Simulation summary

- rutile titanium dioxide, Tc_Ti center, charge 0, spin 3/2, about D2h symmetry, nucleus: Ti with 6 O at 1.93 to 2.00 Å, 2.98 Å from the atom with the most spin, mean of 2 alike: DD-PBE0 on HSE06 geometries net spin on the atom (in its Voronoi cell) 0.015 electrons
- diamond (carbon), Cr_C center, charge -1, spin 1/2, about D2d symmetry, nucleus: Cr with 12 C at 1.78 to 2.57 Å, part of the defect and with the most spin: r²SCAN on HSE06 geometries net spin on the atom (in its Voronoi cell) 0.946 electrons
- wurtzite ZnO (space group P63mc), Ag on Zn's site next to Sn on Zn's site, charge +2, spin 1/2, about C1 symmetry, nucleus: Sn with 5 O at 1.96 to 2.15 Å, part of the defect, 3.24 Å from the atom with the most spin: HSE06 net spin on the atom (in its Voronoi cell) -0.001 electrons, net s spin on the atom (in its PAW sphere) -0.001 electrons, net p spin on the atom (in its PAW sphere) -0.001 electrons
- baddeleyite-type hafnium oxide, Rh_i center, charge +2, spin 1/2, about Ci symmetry, nucleus: O with 4 Hf at 2.18 to 2.28 Å, 2.61 Å from the atom with the most spin, mean of 2 alike: r²SCAN on HSE06 geometries net spin on the atom (in its Voronoi cell) 0.082 electrons
- HfSiO4 (hafnium silicate) (space group I41/amd, #141), Si_Hf-Ti_Hf associate, charge -1, spin 1/2, about Cs symmetry, nucleus: Si with 4 O at 1.63 to 1.65 Å, 3.12 Å from the atom with the most spin: PBEsol on HSE06 geometries net spin on the atom (in its Voronoi cell) 0.002 electrons
- Si (silicon), C_Si-In_Si associate, charge 0, spin 1/2, about Cs symmetry, nucleus: Si with 4 Si at 2.34 to 2.36 Å, 2.34 Å from the atom with the most spin, mean of 2 alike: r²SCAN on HSE06 geometries (remark: the cell is far too small for this state) net spin on the atom (in its Voronoi cell) 0.023 electrons
- 4H-silicon carbide, Tc_Si center, 4H polytype, charge +1, spin 1, on the quasi-cubic site of Si, about C3v symmetry, nucleus: Si with 4 C at 1.88 to 1.90 Å, 3.15 Å from the atom with the most spin, mean of 9 alike: r²SCAN on HSE06 geometries net spin on the atom (in its Voronoi cell) 0.021 electrons
- AlN (aluminum nitride), Y_Al-Zn_Al associate, charge +1, spin 1, about C1 symmetry, nucleus: Y with 5 N at 2.14 to 2.86 Å, part of the defect, 2.18 Å from the atom with the most spin: r²SCAN on HSE06 geometries net spin on the atom (in its Voronoi cell) 0.040 electrons
- A-type lanthanum oxide, Ni_La center, charge 0, spin 3/2, about C3v symmetry, nucleus: Ni with 4 O at 1.86 to 1.94 Å, part of the defect and with the most spin: PBEsol on HSE06 geometries net spin on the atom (in its Voronoi cell) 1.828 electrons
- zinc-blende GaP (space group F-43m), Si on P's site, charge 0, spin 1/2, about Cs symmetry, nucleus: P with 4 Ga at 2.35 to 2.38 Å, 3.84 Å from the atom with the most spin: HSE06 (remark: probably depends on the cell's size; sensitive to the k-mesh) net spin on the atom (in its Voronoi cell) 0.028 electrons, net s spin on the atom (in its PAW sphere) 0.001 electrons, net p spin on the atom (in its PAW sphere) 0.018 electrons
- HfZrO4 (space group Pc), La on Hf's site next to interstitial H, polar orthorhombic phase, Hf and Zr in alternate (001) planes, charge +1, spin 1/2, about C1 symmetry, nucleus: La with 8 O at 2.30 to 2.94 Å and 1 H at 2.92 Å, part of the defect, 2.31 Å from the atom with the most spin: HSE06 (remark: a lower, rearranged state exists) net spin on the atom (in its Voronoi cell) 0.031 electrons, net s spin on the atom (in its PAW sphere) 0.004 electrons, net p spin on the atom (in its PAW sphere) 0.019 electrons, net d spin on the atom (in its PAW sphere) 0.006 electrons, net f spin on the atom (in its PAW sphere) 0.005 electrons
- cassiterite (tin dioxide), Ir_Sn center, charge +2, spin 1/2, about D2h symmetry, nucleus: Ir with 6 O at 1.87 to 1.95 Å, part of the defect and with the most spin: r²SCAN on HSE06 geometries net spin on the atom (in its Voronoi cell) 0.522 electrons
- diamond-cubic Ge (space group Fd-3m), vacancy of Ge next to interstitial F, at the measured lattice, charge -1, spin 1, about Cs symmetry, nucleus: Ge with 4 Ge at 2.45 to 2.48 Å, 6.68 Å from the atom with the most spin, mean of 2 alike: PBEsol on HSE06 geometries (remark: the ground state is unsure; probably depends on the cell's size; not a gapped ground state in this method) net spin on the atom (in its Voronoi cell) 0.020 electrons
- GaAs (gallium arsenide), Be_Ga-V_As associate, charge +1, spin 1/2, about Cs symmetry, nucleus: Ga with 4 As at 2.45 to 2.47 Å, 4.04 Å from the atom with the most spin: HSE06 (remark: this charge is never the stable one) net spin on the atom (in its Voronoi cell) 0.019 electrons, net s spin on the atom (in its PAW sphere) 0.004 electrons, net p spin on the atom (in its PAW sphere) 0.010 electrons, net d spin on the atom (in its PAW sphere) 0.002 electrons
- InP (indium phosphide), As_In center, charge +1, spin 1/2, about Td symmetry, nucleus: In with 4 P at 2.56 to 2.57 Å, 6.5 Å from the atom with the most spin, mean of 12 alike: PBEsol on HSE06 geometries net spin on the atom (in its Voronoi cell) 0.003 electrons
- α-quartz silica, Hf_Si-Sn_Si associate, charge +1, spin 1/2, about C1 symmetry, nucleus: Si with 4 O at 1.60 to 1.62 Å, 4.67 Å from the atom with the most spin: r²SCAN on HSE06 geometries net spin on the atom (in its Voronoi cell) 0.000 electrons
- cubic yttrium oxide (space group Ia-3, #206), Ge_Y-V_O associate, charge -2, spin 1/2, on the Y site with 6 O at a mean 2.28 Å, about C1 symmetry, nucleus: Y with 5 O at 2.20 to 2.36 Å and 1 Ge at 2.94 Å, 2.94 Å from the atom with the most spin: r²SCAN on HSE06 geometries net spin on the atom (in its Voronoi cell) 0.088 electrons